First-principles data

monoclinic GaNi4Ta (C2/m) by DFT (r2SCAN) -> electron occupation of the 4p subshell per gallium atom 2.7, gallium 4p band centre (filled states only, Fermi level at zero) -4.10 eV
Ta10W (C2/m) by DFT (r2SCAN) -> electron occupation of the 5d subshell per tantalum atom 4.0, tantalum 5d band centre (filled states only, Fermi level at zero) -1.78 eV, electron occupation of the 5d subshell per tungsten atom 5.0, tungsten 5d band centre (filled states only, Fermi level at zero) -1.94 eV
tetragonal La2Pt4ScZn3 (P-4m2) by DFT (r2SCAN) -> electron occupation of the 5d subshell per lanthanum atom 2.2, lanthanum 5d band centre (filled states only, Fermi level at zero) -2.81 eV, electron occupation of the 4f subshell per lanthanum atom 0.2, lanthanum 4f band centre (filled states only, Fermi level at zero) -2.23 eV, electron occupation of the 3d subshell per scandium atom 1.8, scandium 3d band centre (filled states only, Fermi level at zero) -2.49 eV
rhombohedral IrPt2Sn4 (R-3m) by DFT (r2SCAN) -> electron occupation of the 5p subshell per tin atom 2.5, tin 5p band centre (filled states only, Fermi level at zero) -3.89 eV
V2W6Al (C2/m) by DFT (r2SCAN) -> electron occupation of the 3d subshell per vanadium atom 3.9, vanadium 3d band centre (filled states only, Fermi level at zero) -1.64 eV, electron occupation of the 5d subshell per tungsten atom 5.0, tungsten 5d band centre (filled states only, Fermi level at zero) -2.65 eV, electron occupation of the 3p subshell per aluminum atom 2.5, aluminum 3p band centre (filled states only, Fermi level at zero) -3.30 eV
C14H11NO2 (P-1) by r2SCAN+rVV10 -> electron occupation of the 2p subshell per nitrogen atom 3.5, nitrogen 2p band centre (filled states only, valence band top at zero) -6.38 eV
orthorhombic KO6PaU (Imma) by DFT (r2SCAN) -> electron occupation of the 3p subshell per potassium atom 6.0, potassium 3p band centre (filled states only, valence band top at zero) -12.86 eV, electron occupation of the 6d subshell per protactinium atom 1.5, protactinium 6d band centre (filled states only, valence band top at zero) -2.90 eV, electron occupation of the 5f subshell per protactinium atom 1.5, protactinium 5f band centre (filled states only, valence band top at zero) -1.64 eV
hexagonal Ga3Ti4 (P6/mmm) by DFT (r2SCAN) -> electron occupation of the 3d subshell per titanium atom 2.9, titanium 3d band centre (filled states only, Fermi level at zero) -1.27 eV, electron occupation of the 4s subshell per gallium atom 1.0, gallium 4s band centre (filled states only, Fermi level at zero) -7.16 eV, electron occupation of the 4p subshell per gallium atom 2.5, gallium 4p band centre (filled states only, Fermi level at zero) -3.52 eV
trigonal GeNiO6Te (P-31c) by r2SCAN+U -> electron occupation of the 3d subshell per nickel atom 8.2, nickel 3d band centre (filled states only, valence band top at zero) -2.44 eV, electron occupation of the 4s subshell per germanium atom 0.6, germanium 4s band centre (filled states only, valence band top at zero) -7.80 eV, electron occupation of the 4p subshell per germanium atom 0.9, germanium 4p band centre (filled states only, valence band top at zero) -4.77 eV
monoclinic Br3HPu2 (C2/m) by r2SCAN+U -> electron occupation of the 6d subshell per plutonium atom 1.6, electron occupation of the 5f subshell per plutonium atom 5.7, plutonium 5f band centre (filled states only, Fermi level at zero) -1.05 eV, electron occupation of the 1s subshell per hydrogen atom 1.1, hydrogen 1s band centre (filled states only, Fermi level at zero) -4.77 eV, electron occupation of the 4p subshell per bromine atom 5.2
monoclinic La5O12Ta2 (C2/m) by DFT (r2SCAN) -> electron occupation of the 5d subshell per lanthanum atom 1.1, lanthanum 5d band centre (filled states only, valence band top at zero) -4.84 eV, electron occupation of the 4f subshell per lanthanum atom 0.2, lanthanum 4f band centre (filled states only, valence band top at zero) -3.93 eV, electron occupation of the 5d subshell per tantalum atom 2.5, tantalum 5d band centre (filled states only, valence band top at zero) -5.88 eV
monoclinic H4O10Se2U (P21/c) by r2SCAN+rVV10 -> electron occupation of the 6d subshell per uranium atom 1.7, uranium 6d band centre (filled states only, valence band top at zero) -3.18 eV, electron occupation of the 5f subshell per uranium atom 2.6, uranium 5f band centre (filled states only, valence band top at zero) -1.45 eV, electron occupation of the 1s subshell per hydrogen atom 0.4, hydrogen 1s band centre (filled states only, valence band top at zero) -7.67 eV
Ce3Ni4Si4 (Immm) by DFT (r2SCAN) -> electron occupation of the 5d subshell per cerium atom 2.5, cerium 5d band centre (filled states only, Fermi level at zero) -2.55 eV, electron occupation of the 4f subshell per cerium atom 1.0, cerium 4f band centre (filled states only, Fermi level at zero) -0.70 eV, electron occupation of the 3d subshell per nickel atom 8.8, nickel 3d band centre (filled states only, Fermi level at zero) -2.19 eV
cubic Se4Yb2Zn (Fd-3m) by r2SCAN+rVV10 -> electron occupation of the 5d subshell per ytterbium atom 1.9, electron occupation of the 4f subshell per ytterbium atom 13.3, ytterbium 4f band centre (filled states only, Fermi level at zero) -1.39 eV, electron occupation of the 3d subshell per zinc atom 10, zinc 3d band centre (filled states only, Fermi level at zero) -6.38 eV, electron occupation of the 4p subshell per selenium atom 4.7
Tb4Ni10Ga21 (C2/m) by DFT (r2SCAN) -> electron occupation of the 4p subshell per gallium atom 2.2, gallium 4p band centre (filled states only, Fermi level at zero) -3.81 eV
tetragonal BaPt2Sr2 (P4/mbm) by DFT (r2SCAN) -> electron occupation of the 5p subshell per barium atom 5.9, barium 5p band centre (filled states only, Fermi level at zero) -13.92 eV, electron occupation of the 5d subshell per platinum atom 9.5, platinum 5d band centre (filled states only, Fermi level at zero) -2.67 eV
Mg6CuIn2 (P-62m) by DFT (r2SCAN) -> electron occupation of the 3d subshell per copper atom 9.9, copper 3d band centre (filled states only, Fermi level at zero) -3.37 eV, electron occupation of the 5s subshell per indium atom 1.6, indium 5s band centre (filled states only, Fermi level at zero) -5.63 eV, electron occupation of the 5p subshell per indium atom 3.4, indium 5p band centre (filled states only, Fermi level at zero) -2.56 eV
La3Zn4Ga4 (Immm) by DFT (r2SCAN) -> electron occupation of the 4s subshell per gallium atom 1.3, gallium 4s band centre (filled states only, Fermi level at zero) -6.32 eV, electron occupation of the 4p subshell per gallium atom 2.8, gallium 4p band centre (filled states only, Fermi level at zero) -2.02 eV
hexagonal Ge3Mg6Sr2 (P-62m) by DFT (r2SCAN) -> electron occupation of the 4s subshell per germanium atom 1.8, germanium 4s band centre (filled states only, Fermi level at zero) -8.34 eV, electron occupation of the 4p subshell per germanium atom 4.4, germanium 4p band centre (filled states only, Fermi level at zero) -2.06 eV
In4Ga2Bi (Cmmm) by DFT (r2SCAN) -> electron occupation of the 5s subshell per indium atom 1.3, indium 5s band centre (filled states only, Fermi level at zero) -4.38 eV, electron occupation of the 5p subshell per indium atom 1.6, electron occupation of the 4s subshell per gallium atom 1.2, gallium 4s band centre (filled states only, Fermi level at zero) -5.92 eV, electron occupation of the 4p subshell per gallium atom 2.1
orthorhombic BiGeLaO5 (Pbca) by DFT (r2SCAN) -> electron occupation of the 5d subshell per lanthanum atom 1.1, lanthanum 5d band centre (filled states only, valence band top at zero) -2.31 eV, electron occupation of the 4f subshell per lanthanum atom 0.2, lanthanum 4f band centre (filled states only, valence band top at zero) -1.39 eV, electron occupation of the 6s subshell per bismuth atom 1.7, bismuth 6s band centre (filled states only, valence band top at zero) -7.70 eV
orthorhombic Cd2Cs4GePb (Amm2) by DFT (r2SCAN) -> electron occupation of the 5p subshell per cesium atom 6.0, cesium 5p band centre (filled states only, valence band top at zero) -10.35 eV, electron occupation of the 4d subshell per cadmium atom 10, cadmium 4d band centre (filled states only, valence band top at zero) -8.87 eV, electron occupation of the 6s subshell per lead atom 1.8, lead 6s band centre (filled states only, valence band top at zero) -7.89 eV
triclinic C16H17BrN2O4 (P-1) by r2SCAN+rVV10 -> electron occupation of the 2p subshell per nitrogen atom 3.5, nitrogen 2p band centre (filled states only, valence band top at zero) -5.08 eV, electron occupation of the 4p subshell per bromine atom 5.1, bromine 4p band centre (filled states only, valence band top at zero) -2.77 eV
monoclinic thallium(I) oxalate (P21/c) by DFT (r2SCAN) -> electron occupation of the 2p subshell per oxygen atom 4.7, oxygen 2p band centre (filled states only, valence band top at zero) -3.55 eV
cubic Ca2CuH6Li (Fm-3m) by DFT (r2SCAN) -> electron occupation of the 3d subshell per copper atom 9.8, copper 3d band centre (filled states only, valence band top at zero) -3.90 eV, electron occupation of the 1s subshell per hydrogen atom 1.6, hydrogen 1s band centre (filled states only, valence band top at zero) -5.61 eV
Ag5Bi2O6 (P-31m) by DFT (r2SCAN) -> electron occupation of the 2p subshell per oxygen atom 5.0, oxygen 2p band centre (filled states only, Fermi level at zero) -3.77 eV
monoclinic BeBiRbS3 (P21/m) by r2SCAN+rVV10 -> electron occupation of the 4p subshell per rubidium atom 6.0, rubidium 4p band centre (filled states only, valence band top at zero) -10.32 eV, electron occupation of the 6s subshell per bismuth atom 1.9, bismuth 6s band centre (filled states only, valence band top at zero) -9.47 eV, electron occupation of the 6p subshell per bismuth atom 2.1, electron occupation of the 3p subshell per sulfur atom 4.8
hexagonal AgSn3Ti5 (P63/mcm) by DFT (r2SCAN) -> electron occupation of the 3d subshell per titanium atom 3.0, titanium 3d band centre (filled states only, Fermi level at zero) -1.40 eV, electron occupation of the 4d subshell per silver atom 9.7, silver 4d band centre (filled states only, Fermi level at zero) -5.41 eV, electron occupation of the 5s subshell per tin atom 1.4, tin 5s band centre (filled states only, Fermi level at zero) -7.98 eV
NdOs4Sb12 (Im-3) by DFT (r2SCAN) -> electron occupation of the 5d subshell per neodymium atom 2.1, neodymium 5d band centre (filled states only, Fermi level at zero) -2.57 eV, electron occupation of the 5d subshell per osmium atom 7.3, osmium 5d band centre (filled states only, Fermi level at zero) -1.99 eV, electron occupation of the 5s subshell per antimony atom 1.7, antimony 5s band centre (filled states only, Fermi level at zero) -9.09 eV
tetragonal Bi3O2Se3 (I4/mmm) by r2SCAN+rVV10 -> electron occupation of the 6s subshell per bismuth atom 1.9, bismuth 6s band centre (filled states only, valence band top at zero) -10.05 eV, electron occupation of the 6p subshell per bismuth atom 1.7, bismuth 6p band centre (filled states only, valence band top at zero) -4.15 eV, electron occupation of the 2p subshell per oxygen atom 4.9, oxygen 2p band centre (filled states only, valence band top at zero) -3.88 eV
orthorhombic C7H6N2O2S (Pna21) by r2SCAN+rVV10 -> electron occupation of the 2p subshell per nitrogen atom 2.9, nitrogen 2p band centre (filled states only, valence band top at zero) -7.10 eV, electron occupation of the 3p subshell per sulfur atom 4.4, sulfur 3p band centre (filled states only, valence band top at zero) -1.24 eV
monoclinic C12H8Cl2N2 (P21/c) by r2SCAN+rVV10 -> electron occupation of the 3p subshell per chlorine atom 5.1, chlorine 3p band centre (filled states only, valence band top at zero) -3.35 eV